Simulation summary

crystal & symmetry & system & functional & remark & result \\
\hline
hydroxylated α-Al$_{2}$O$_{3}$(0001) surface with 15.3 bridging OH groups per nm² & - & band of the O-H stretch of OH bonded to two Al (3 modes per cell) at the reacting site after the step O-H* + (O)2MoF4* → (O)3MoF3* + HF (earlier: MoF6 binds at O-H and loses F as HF, then the grafted group loses F as HF to another O-H), 1.4 nm² cell & r²SCAN+rVV10 & such values missed their lab check in r2SCAN+rVV10; the product may have lower forms & lowest harmonic frequency in the band 3792 1/cm; ω$_{harm}$ (highest mode of the band) 3830 1/cm; harmonic vibrational frequency for an electric field normal to the surface 3809 1/cm; harmonic IR band position for light polarized parallel to the surface 3803 1/cm \\
lanthanum and tantalum co-doped ZrO$_{2}$, monoclinic P21/c polymorph, 6.25% and 6.25% of cation sites respectively & - & clamped to the polar phase's (001) plane at +2% biaxial strain, in its own lowest orientation, one quasi-random Zr28La2Ta2O64 cell & r²SCAN+rVV10 & - & average Bader charge of O -1.33 e \\
amorphous InGaZnO$_{4}$ surface carrying 6.9 × 10¹⁴ OH/cm² & - & band of the torsion of OH bonded to Ga (one mode per cell) at the reacting site before the step O-H* + AlMe3 → O-AlMe2* + CH4, 1.2 nm² cell & PBEsol & such values missed their lab check in r2SCAN+rVV10; one small patch, and a learned potential made the glass & harmonic wavenumber 576 1/cm \\
N on O's site near the interface of SiO2 on the polar faces of Al0.25Ga0.75N & - & 2.1 Å into the amorphous SiO2 from interface 2, the N face, (000-1), of Al0.25Ga0.75N against SiO2, at a site bonded to 1 Ga + 1 Si & HSE06 & one site in one model & integrated spin density in charge state +1 0.00 Bohr magnetons; shortest interatomic distance from the N atom to a bonded neighbour, O, charge state +1 1.476 Å; IAO charge on the nitrogen atom (q = +1) -0.60 e \\
α-cristobalite SiO$_{2}$(101) surface with 4.9 single silanol groups per nm² & - & O atom (in CHO2Ru; bonded to C and Ru; accepting an H bond from O; one of 2 alike) of the adsorbed product of the step O-Ru(C5H5)* + HCOOH → O-Ru(O2CH)* + CpH (earlier: RuCp2 binds at O-H and loses Cp as CpH), coverage 0.61 per nm² & r²SCAN on r²SCAN+rVV10 geometries & the product may have lower forms & O Bader charge (ground state) -1.18 e; q$_{Bader}$(O) with the core hole (hole charge included) -0.70 e; ΔN$_{Bader}$ of the adsorbate (core-hole state minus ground state, overestimates charge transfer) 0.27; CLS_max − CLS_min for O 1s over like atoms (initial state) 0.10 eV \\
cluster of 6 rhenium atoms on the bare (001) face of C54 TiSi$_{2}$ & - & - & r²SCAN+rVV10 & the thin slab distorts; the surface is metastable, as it has a lower form; this method missed its lab check; reactions weren't searched for, so a lower one may exist & relative energy of the surface-bond-cleaving geometry versus the lowest-lying intact geometry -3.77 eV \\
c-Si & - & Zn–Ni defect pair (Zn$_\text{Si}$–Ni$_\text{i}$), charge 0, spin 1, about C3v symmetry, nucleus: Si with 4 Si at 2.34 to 2.36 Å, 4.92 Å from the atom with the most spin, mean of 3 alike & HSE06 & the ground state is unsure; the isotropic part lacks core polarization & ²⁹Si isotropic hf coupling (A$_{xx}$ + A$_{yy}$ + A$_{zz}$)/3 -7.58 MHz; axial component b of the ²⁹Si hyperfine tensor (A∥ = a + 2b) -1.66 MHz \\
GaAlAs2 (P-4m2) with S on 1.56% of the As sites (3.4×10²⁰ cm⁻³) & - & ordered alloy, periodic array of neutral dopants, at the undoped r2SCAN lattice, no spin-orbit coupling & r2SCAN & the same calculation in HSE06 missed its lab check & theoretical Δ(E$_{C}$ − E$_{V}$) of the pristine host with the same density n of jellium-compensated electrons -0.002 eV \\
second intermediate in the aqueous cleavage of the Si-O bond of SiF-O at a bridgehead of the cage Si(OSiH2O)3SiH (a cluster model of SiO2) by HF with H3O⁺ & - & 3 further explicit waters, etchant at 1 mol/L, its parts already together, associative path; at this point: adduct & ωB97M-V/SMD//B3LYP-D4 & - & Wiberg bond order (WBO) of the silicon–oxygen bond to the leaving group 0.33; IAO partial charge of the central Si 1.98 e; partial charge on the leaving oxygen from intrinsic atomic orbital analysis -0.84 e \\
reaction Ru(acac)3(g) + 23/2 O3(g) → Ru(s) + 15 CO2(g) + 21/2 H2O(g) & - & acac: acetylacetonate & ωB97M-V with measured sublimation enthalpies & this method missed its lab check & reaction enthalpy ΔH at T = 298 K -96.47 eV \\
the aqueous cleavage of the Si-N bond of Si(OSiH3)2(NH2)-NHSiH3 (a cluster model of silicon oxynitride) by OH⁻ with N(CH3)4⁺ & - & 3 further explicit waters, etchant at 1 mol/L, its parts already together, associative path & r²SCAN-D4/SMD//B3LYP-D4 & this method missed its lab check & reactant-complex free energy at 25 °C, referenced to the free reactants 28.0 kJ/mol; G(TS1) − G(separated reactants) for Si–O formation at 25 °C 44.4 kJ/mol; free energy of the adduct intermediate relative to the isolated reactants at 25 °C 2.2 kJ/mol; relative Gibbs energy of TS2 at 25 °C (Si-N cleavage and 2 H transfers, separated reactants set to zero) 24.6 kJ/mol; free energy of the product complex with respect to the isolated reactants at 25 °C -42.0 kJ/mol \\
formation of SnF$_{3}$(OP(O)(OH)$_{2}$) and Sn(OH)$_{3}$(NH$_{2}$) from H$_{3}$PO$_{4}$ and Sn(OH)$_{3}$(NHSnF$_{3}$) in water & - & undissociated molecules at 1 mol/L in pure water, no explicit solvent & ωB97M-V/C-PCM//B3LYP-D4 & checked against only a few measurements & ΔG$_{rxn}$ at 25 °C 11.8 kJ/mol \\
(111) face of bare iridium & - & ordered monolayer of the phosphonic acid C11H26NO3P (R-PO(OH)2 → RPO3H* + ½ H2, R = 11-aminoundecyl) & rev-vdW-DF2 & not checked against measurements; a thicker slab probably binds a little more strongly; a small difference, which magnifies errors & grafting energy per additional molecule between grafting densities of 3.93 and 4.49 nm⁻² (negative = favourable) -2.1 eV; grafting energy per additional molecule between grafting densities of 4.49 and 5.24 nm⁻² (negative = favourable) -1.3 eV \\
monoclinic HfO$_{2}$ & #14 & Lu–Cu defect pair (Lu$_\text{Hf}$–Cu$_\text{i}$), charge +1, spin 1/2, about C1 symmetry, nucleus: O with 1 Cu at 1.91 Å, 2 Hf at 2.11 to 2.18 Å and 1 Lu at 2.25 Å, 1.91 Å from the atom with the most spin & DD-PBE0 on HSE06 geometries & - & Fermi contact hyperfine coupling a$_{iso}$ of ¹⁷O -38.8 MHz; ¹⁷O anisotropic hfi parameter (A∥ − a)/2 -16.8 MHz; eQV_zz/h at the ¹⁷O nucleus -3.82 MHz; Voronoi spin population of the atom 0.094 electrons \\
CaMgSi$_{2}$O$_{6}$ in the amorphous state & - & one Ar atom, at one cell's lowest site, centred 1.71 Å from the nearest atom of the undisturbed glass, closest contact Ar to O 2.68 Å & rev-vdW-DF2 on r²SCAN+rVV10 geometries & not checked against measurements; a learned potential made the glass; bonds of the glass change & solution energy E$_{sol}$ (gas-phase reference, negative = bound) 0.90 eV \\
a single Co adatom on two layers of pseudomorphic Co on Rh(111) & - & - & PBEsol & it's partly embedded in the top layer; the added element's arrangement is assumed & adatom–Co bond length (shortest) at the most stable site 2.20 Å; adsorption height at the most stable site, measured from the clean surface's topmost atom 0.78 Å; Bader charge at the lowest-energy site -0.02 e; absolute value of the Hirshfeld-projected spin moment on the adatom, most stable site 1.84 Bohr magnetons \\
gas-phase ion-pair formation e⁻ + AlMe3(py) → AlMe2(py)⁺ + CH3⁻ + e⁻ & - & py: pyridine & CCSD(T)//ωB97X-D3(BJ) & not checked against measurements & 0 K thermochemical threshold energy 8.04 eV \\
reaction Ti(CH3)Cl3* → Ti(CH2)Cl3* + H* on Al-terminated γ-TiAl(110) precovered with 8.8 CH3 per nm² & - & 1.37 nm² cell & r²SCAN+rVV10//rev-vdW-DF2 & the same calculation in rev-vdW-DF2 missed its lab check on clean surfaces' barriers; the layer has a lower arrangement that the search missed; the surface itself rearranges; the search may have missed a lower arrangement of the layer; may include a further rebuilding of the surface; the layer is metastable; any barrier to entering the layer is left out; only an estimate, as no saddle converged; the slab's lower magnetic state isn't used & apparent activation energy relative to the gas-phase reactant -0.18 eV \\
gaseous GaC9F6H16NO2 in the saturated vapor over solid Ga2(C7H10F6NO2)2(Me)4 (C7H10F6NO2 has SMILES COCCNCC([O-])(C(F)(F)F)C(F)(F)F) & - & molecular crystal, space group P21/c, 2 formula units per primitive cell, hypothetical packing copied from the In analogue & PBE0-D4//rev-vdW-DF2 & the same calculation in rev-vdW-DF2 missed its lab check on differences between like compounds; melting and decomposition are ignored; this method overstates metal-organics' vapor pressures, on average over tenfold; the molecule's bonds changed as the crystal relaxed, so its structure may be wrong; the molecule's bonding changes as it leaves the crystal & vapour-phase mole fraction at the temperature where the vapour pressure reaches 1 Torr 1 \\
H loss from SiH$_{3}$Cl* to give SiH$_{2}$Cl* and H* on the Si-terminated (112) facet of tetragonal-phase MoSi$_{2}$ already carrying 6.5 Br adatoms per nm² & - & 1.24 nm² cell & harmonic transition-state theory on r²SCAN+rVV10//rev-vdW-DF2 & the same calculation in rev-vdW-DF2 missed its lab check on clean surfaces' barriers; the surface itself rearranges; the layer has a lower arrangement that the search missed; the barrier may be too high, as the path starts above the reactants' lowest state; the layer rearranges into a higher form than its reference, and a lower one may exist & log10 k$_{fwd}$ (s⁻¹) at 200 °C 2.0; log10 k$_{fwd}$ (s⁻¹) at 300 °C 3.7; log10 k$_{fwd}$ (s⁻¹) at 400 °C 4.9 \\
rutile TiO2 with 1 Ga for Ti and 1 Sb for Ti in 16 formula units & - & lowest arrangement found, stress-free, space group Fmm2, the ideal rutile cell's axes a ≤ b & LDA & the same calculation in PBEsol on the r2SCAN+rVV10 structure missed its lab check & electronic contribution to the permittivity along a 6.87; relative permittivity at optical frequencies for E ∥ b 6.87; ε$_{∞}$ along c 8.17 \\
amorphous ternary oxide containing gallium and zinc in a mole ratio of 1 to 5 & - & O atom (neighbours Ga at 1.79 Å (which has 4 O), Ga at 1.83 Å (4 O), Zn at 2.12 Å (5 O)), defect-free, quenched sample 5, 1 eV broadening, energy scale calibrated to ZnO's measured peak & r²SCAN with half a core hole & not checked against measurements; a learned potential made the glass & peak absorption cross section at the oxygen K edge (1st peak out of 3) 0.96 Mb; σ$_{abs}$ at O K-edge peak 2 of 3 1.07 Mb; O K-edge XAS peak height (absolute cross section, 3rd of 3 peaks) 0.53 Mb \\
Al(CH$_{3}$)$_{2}$Cl* → Al(CH$_{3}$)$_{2}$* + Cl* on Al/Ir-terminated IrAl(110) with 7.8 Cl/nm² preadsorbed & - & 1.02 nm² cell & r²SCAN+rVV10//rev-vdW-DF2 & the same calculation in rev-vdW-DF2 missed its lab check on clean surfaces' barriers; the surface itself rearranges; the layer rearranges into a higher form than its reference, and a lower one may exist; an adsorbed state may be short-lived; it may split as it lands; no saddle was found on the path; the reactant is unbound in this method, so this means little & top of the proposed energy profile, referenced to the adsorbed reactant 0.81 eV \\
gaseous ZnEt2(thf) & - & name: diethyl(tetrahydrofuran)zinc & binary-encounter-Bethe (BEB) theory on G0W0 levels//ωB97X-D3(BJ) & this method missed its lab check & peak value of the total electron ionisation cross-section Q$_{ion}$ 28.1 Å² \\